r2SCAN meta-GGA run on Ag2Au6In (C2/m) finished: elastic constant C46 = -4.1 GPa
r2SCAN meta-GGA run on ZrTiZnN (#63) finished: average imaginary part of the interband relative permittivity (800–2500 nm) = 31
r²SCAN+rVV10 shifted to the HSE06 gap run on Zn2Sn2SbP3 (#5) finished: static index of refraction (electronic only) = 3.40, optical dielectric constant = 11.5, index of refraction at 589 nm = 4.26, Δn (long-wavelength limit) = 0.161, birefringence Δn at 589 nm = 0.509, energy at which direct absorption first reaches 1 per micrometre = 1.20 eV
r²SCAN+U+rVV10 run on Na2CeTiCl8 (P2/m) finished: electron effective mass at 3° from the c axis = 8.6 m0, electron effective mass m* along a direction tilted 3° from the reciprocal axis a* = 30 m0, electron effective mass along b = 32 m0
r²SCAN+rVV10 shifted to the HSE06 gap run on C17H16ClNO2 (P-1) finished: static index of refraction (electronic only) = 1.77, optical dielectric constant = 3.15, index of refraction at 589 nm = 1.83, Δn (long-wavelength limit) = 0.230, birefringence Δn at 589 nm = 0.262, νd = 19
r2SCAN meta-GGA run on KNd2CuS4 (#63) finished: K 3p orbital occupancy per atom = 6.0, occupied K 3p band center relative to the valence band maximum = -13.57 eV, Nd 5d orbital occupancy per atom = 1.9, Cu 3d orbital occupancy per atom = 9.7, occupied Cu 3d band center relative to the valence band maximum = -1.65 eV, S 3p orbital occupancy per atom = 4.9
r2SCAN meta-GGA run on Ti2MoC3 (#62) finished: elastic constant C44 = 197 GPa, elastic constant C55 = 237 GPa, elastic constant C66 = 195 GPa
r²SCAN+rVV10 run on C8H23Cl2N3V (#9) finished: effective mass of holes at 2° to the c-axis = 32 m0
r2SCAN meta-GGA run on FeInIrO6 (P-31c), 193Ir Mössbauer spectrum finished: Ir Mössbauer shift δ (w.r.t. Ir metal) = 0.73 mm/s
r2SCAN meta-GGA run on NiPd4Ag (#123) finished: R at λ = 450 nm = 60 %, R at λ = 550 nm = 65 %, R at λ = 633 nm = 68 %, R at λ = 650 nm = 69 %
r2SCAN meta-GGA run on Mg14NiZn (P-6m2) finished: ħω_p = 5.28 eV, root-mean-square Fermi velocity = 8.13 ×10⁵ m/s, ρ0 × λ = 15.1 ×10⁻¹⁶ Ω m², minimum unscreened plasma frequency = 5.28 eV, largest principal value of ωp = 5.29 eV, resistivity–mean free path product along the best axis = 15.1 ×10⁻¹⁶ Ω m²
r2SCAN meta-GGA run on alpha-Co (#194) finished: interband contribution to ε2 at 3 eV = 14, interband contribution to ε2 at 5 eV = 4.1
r2SCAN meta-GGA run on KLaSiO4 (#62) finished: distance between the nearest silicon and oxygen atoms = 1.63 Å, distance between the nearest lanthanum and oxygen atoms = 2.48 Å, distance between the nearest potassium and oxygen atoms = 2.60 Å
r2SCAN meta-GGA run on Mn3CoPt12 (#123) finished: Mn-projected spin moment magnitude from a calculation with spin-orbit coupling = 4.05 μB, Co-projected spin moment magnitude from a calculation with spin-orbit coupling = 2.35 μB, Pt-projected spin moment magnitude from a calculation with spin-orbit coupling = 0.20 μB, total spin mag. moment incl. SO coupling = 16.62 μB per formula unit
r2SCAN meta-GGA run on Co2CrGa (#123) finished: computed band gap = 0.00 eV
HSE06 hybrid DFT run on MgIn2Se2S2 (R-3m) finished: computed smallest direct gap = 2.13 eV, bandgap calculated with spin–orbit coupling (SOC) = 2.09 eV
r2SCAN meta-GGA run on SrMg3Rh (P21/m) finished: R at λ = 450 nm = 60 %, R at λ = 550 nm = 61 %, R at λ = 633 nm = 67 %, R at λ = 650 nm = 68 %
r2SCAN meta-GGA run on TbNi2B2C (#139) finished: interband contribution to ε2 at 3 eV = 12, interband contribution to ε2 at 5 eV = 5.7
r²SCAN+U run on Bi2CoAlO6 (#146) finished: electron effective mass mn* (density of states) = 2.1 m0, effective DOS Nc (T = 300 K) = 7.8e+19 per cm³, energy separation to the next conduction band = 0.75 eV, effective hole mass = 1.8 m0, effective hole mass for density of states calculations = 2.5 m0, valence band effective density of states Nv at 300 K = 9.9e+19 per cm³
r2SCAN meta-GGA run on Sr3YB24 (#47) finished: formation enthalpy = -0.52 eV atom⁻¹
r2SCAN meta-GGA run on Sr2Pd6ZnB (#166) finished: Sr 4d partial density of states at the Fermi level per eV per Sr atom = 0.24, Pd 4d partial density of states at the Fermi level per eV per Pd atom = 0.13, Zn 3d partial density of states at the Fermi level per eV per Zn atom = 0.008, B 2p partial density of states at the Fermi level per eV per B atom = 0.47
r²SCAN+rVV10 run on GdScS2I2 (#25) finished: AFM–PM transition temperature TN = 1.2 K, mean-field ordering temperature = 5.6 K, Curie-Weiss temperature θCW = -6.8 K, width of the magnon spectrum = 0.42 meV, speed of the fastest magnons = 0.31 km/s
r2SCAN meta-GGA run on Mg8In2Sn (#12) finished: unscreened plasma energy of the conduction electrons = 6.57 eV, lowest bare plasma energy over all polarisations = 6.46 eV, energy of the lowest plasmon mode = 11.66 eV, plasmonic figure of merit −ε′/ε″ at 633 nm = 1.4, fraction of incident sunlight absorbed by an opaque specimen = 17 %, visible transmittance T_vis at a film thickness of 10 nm = 16 %
r2SCAN meta-GGA run on Nb3GaC (Cmcm) finished: cell volume per atom = 14.9 Å³/atom